formula  symmetry  case  method  remark  result
amorphous Ga2O3  -  Ga atom (bonded to 4 O; 3.26 Å from the defect) at interstitial H (charge -1; as H on metal; nearest metals Ga at 1.6 Å, Ga at 2.5 Å, Ga at 3.0 Å, Ga at 3.2 Å and Ga at 3.3 Å)  r²SCAN  not checked against measurements; a learned potential made the glass; usually not the lowest form at this charge; includes a lasting rearrangement of the glass; without the cell's charged background, about 0.2 eV higher per unit of positive charge; with the core hole its sign may differ  Ga 1s BE shift (initial state only) vs. mean Ga BE of the defect-free film 0.45 eV; change in the atom's initial-state Ga 1s binding energy on introducing the defect 0.02 eV
clean Pt(111)  -  ordered monolayer of the phosphonic acid C4H11O3P (R-PO(OH)2 → RPO3H* + ½ H2, R = butyl)  rev-vdW-DF2  not checked against measurements; a small difference, which magnifies errors  differential reaction energy per molecule from 3.75 to 4.28 molecules/nm² (negative = favorable) -0.8 eV
N-vacancy–2H complex near the interface of a Si3N4 overlayer on the polar GaN faces  -  interface 2 between GaN (N face, (000-1)) and amorphous Si3N4, 1.4 Å into the Si3N4  r²SCAN  one site in one model; not checked against measurements  binding energy (positive if bound) relative to 2 separate atoms of interstitial H 1.8 Å into the amorphous Si3N4 (Fermi level at mid-gap of GaN) -1.90 eV; binding energy (positive if bound) relative to 2 separate atoms of interstitial H 1.8 Å into the amorphous Si3N4 (Fermi level at the CBM of GaN) -0.01 eV
hydrogen interstitial (H_i) in amorphous In-Mg oxide with In:Mg = 5:1  -  site average, EF at the conduction-band edge, referenced to ½H2  DD-PBE0  a learned potential made the glass; not checked against measurements  defect formation energy, q = +1 -0.77 eV; formation energy E_form at net charge -1, using only hydride-type structures at net charge -1 1.22 eV
amorphous In-Zn mixed oxide with a molar In-to-Zn ratio of 2:1  -  In atom (bonded to 5 O; 3.40 Å from the defect) at an O vacancy holding one H (charge +1; as H on metal; the missing O was bonded to 3 In and 1 Zn; nearest metals In at 2.1 Å, In at 2.2 Å, In at 2.5 Å, Zn at 2.7 Å and In at 3.6 Å)  r²SCAN  not checked against measurements; a learned potential made the glass; includes a lasting rearrangement of the glass; without the cell's charged background, about 0.2 eV higher per unit of positive charge; with the core hole its sign may differ  In 1s BE shift (initial state only) vs. mean In BE of the defect-free film -0.27 eV; change in the atom's initial-state In 1s binding energy on introducing the defect -0.06 eV
α-Al2O3  R-3c  N on O's site next to interstitial Cu, charge +2, spin 1, about C1 symmetry, nucleus: O with 1 Cu at 1.93 Å and 4 Al at 1.93 to 2.09 Å, 1.93 Å from the atom with the most spin, mean of 2 alike  DD-PBE0 on HSE06 geometries  -  isotropic ¹⁷O hyperfine constant A_iso -24.2 MHz; anisotropic part b of the ¹⁷O hyperfine interaction (A∥ = a_iso + 2b) -11.8 MHz; atomic spin population (Voronoi partitioning) 0.127 electrons
amorphous In-Zn mixed oxide with a molar In-to-Zn ratio of 5:1  -  In atom (neighbours O at 2.08, 2.13, 2.15, 2.18 and 2.21 Å; H at 1.89 Å; nearest metal Zn at 3.13 Å; 1.89 Å from the defect) at an O vacancy with one H 4.1 Å away (charge +1; as H on metal; the missing O was bonded to 4 In; the metals nearest to the vacant site are In at 2.2 Å, In at 2.3 Å, In at 2.5 Å, In at 2.7 Å and Zn at 2.9 Å)  HSE06 ΔSCF on r2SCAN geometries  not checked against measurements; a learned potential made the glass; without the cell's charged background, about 0.2 eV higher per unit of positive charge  XPS chemical shift ΔEb of the In 3d level relative to its mean in the defect-free film -0.25 eV
Ca-substituted polar orthorhombic HfO2 with Ca on 3.12% of cation sites, having compensating vacancies on 1.56% and uncompensated vacancies on 1.56% of its O sites  -  fully relaxed (zero stress), one Hf31CaO62 SQS realization, single ferroelectric domain, Voigt axes 1 ∥ long lattice vector and 3 ∥ P counted from fluorite  r²SCAN  not checked against measurements  elastic stiffness coefficient c44 (Voigt notation) 90 GPa; elastic stiffness coefficient c55 (Voigt notation) 84 GPa; elastic stiffness coefficient c66 (Voigt notation) 121 GPa
an adatom of Mn on free-standing monolayer 2H-WS2  -  -  rev-vdW-DF2  its spin or shape changed in this method; such values missed their lab check  ε(0/+) − Ev 1.01 eV; Ec − ε(0/+) 0.85 eV; ε(+1/0) − E_vac -4.92 eV
gaseous SiH2MeCl  -  name: chloro(methyl)silane  binary-encounter-Bethe (BEB) theory on G0W0 levels//ωB97X-D3(BJ)  not checked against measurements  electron-impact TICS at 12 eV 0.103 Å²; electron-impact TICS at 15 eV 1.22 Å²; electron-impact TICS at 20 eV 3.90 Å²; electron-impact TICS at 30 eV 7.53 Å²; electron-impact TICS at 50 eV 10.2 Å²; electron-impact TICS at 70 eV 10.5 Å²
substitutional carbon defect (C_Si) near the SiO2-on-SiC interface (4H polytype, (11-20) plane)  -  interface 1, 2.3 Å deep in SiC (4H polytype), site with C coordination number 4  HSE  one site in one model; shallow levels aren't counted  q (stable for all EF in the 4H-SiC gap) 0.00 e
a-As2Se3  -  reaction Se-Se + HF → Se-F + H-Se of one molecule with one Se-Se bond, at one 2.35 Å bond picked for a low transition state, for a low product and as typical, with the attacked Se bonded to 1 Se and 1 As, and the leaving Se to 1 Se and 1 As at an angle of 101° to the bond  r2SCAN on r2SCAN+rVV10 geometries  the same calculation in r2SCAN+rVV10 missed its lab check on reaction energies; a learned potential made the glass; other bonds change too; the attacked bond doesn't fully break  overall reaction energy from the free gas molecule and guest-free glass to the product (negative if downhill) 1.19 eV